Simulation summary

- Mg₂AlB₆ (P6/mmm, #191), neutral interstitial nitrogen atom (Nᵢ), 36-atom cell, from the pure elements: DFT (r2SCAN) (remark: doubtful: it includes the strain energy of another functional's geometry) defect formation enthalpy ΔHf 1.42 eV
- wurtzite GaN (P63mc), neutral N interstitial, 36-atom cell, N-rich: DFT (LDA) (remark: doubtful: it includes the strain energy of another functional's geometry) defect formation enthalpy ΔHf 4.07 eV
- Cd2InGa3O8 (R-3m), neutral Ga-on-Cd antisite, 28-atom cell, from the pure elements: DFT (r2SCAN) (remark: doubtful: it includes the strain energy of another functional's geometry) defect formation enthalpy ΔHf -0.04 eV
- Hf₃Si₃N₈ (R3, #146), neutral missing nitrogen atom (V_N) (next to 1 Si), 28-atom cell, from the pure elements: DFT (PBEsol) (remark: doubtful) defect formation enthalpy ΔHf 3.69 eV
- HfZrCN (P3m1), neutral N vacancy, 36-atom cell, from the pure elements: DFT (PBE) (remark: doubtful: it includes the strain energy of another functional's geometry) defect formation enthalpy ΔHf 2.48 eV
- Na₂H (P3̄m1, #164), neutral missing hydrogen atom (V_H), 27-atom cell, H-rich: DFT (LDA) defect formation enthalpy ΔHf 0.55 eV
- 2H-AlP, neutral missing phosphorus atom (V_P), 36-atom cell, P-rich: DFT (LDA) (remark: doubtful: it includes the strain energy of another functional's geometry) defect formation enthalpy ΔHf 4.15 eV
- ordered MoSe₁.₅Te₀.₅ (Pmn2₁, #31), neutral selenium-on-molybdenum antisite defect (Se_Mo) (next to 6 Se), 24-atom cell, from the pure elements: PBE+D3(BJ) defect formation enthalpy ΔHf 4.99 eV
- Co₃Zn₂O₈ (P6₃mc, #186), neutral missing cobalt atom (V_Co), 26-atom cell, from the pure elements: DFT (r2SCAN) defect formation enthalpy ΔHf 7.15 eV
- SnSi5C6 (Cm), neutral C vacancy (site 1 of 6), 36-atom cell, from the pure elements: LAK (remark: doubtful: it includes the strain energy of another functional's geometry) defect formation enthalpy ΔHf 2.03 eV
- WMoS4 (P-3m1), neutral W vacancy, 48-atom cell, from the pure elements: r2SCAN+D3(BJ) defect formation enthalpy ΔHf 6.64 eV
- Ge3Si2C (Cm), neutral Si vacancy (next to 2 C), 36-atom cell, from the pure elements: DFT (PBEsol) defect formation enthalpy ΔHf 1.90 eV
- FeCo₂PtNi₄ (P4̄m2, #115), neutral missing platinum atom (V_Pt), 32-atom cell, from the pure elements: PET-OMat-S (machine-learned potential) defect formation enthalpy ΔHf 2.04 eV
- Ga₃P₂Sb (I4̄m2, #119), neutral missing phosphorus atom (V_P), 30-atom cell, from the pure elements: DFT (PBEsol) defect formation enthalpy ΔHf 3.01 eV
- SiGe5N8 (Pm), neutral Ge vacancy (site 1 of 5), 28-atom cell, from the pure elements: MACE-MPA-0 (machine-learned potential) defect formation enthalpy ΔHf 8.76 eV
- smithsonite (ZnCO₃), neutral missing carbon atom (V_C), 40-atom cell, from the pure elements: DFT (LDA) (remark: doubtful: it includes the strain energy of another functional's geometry) defect formation enthalpy ΔHf 10.12 eV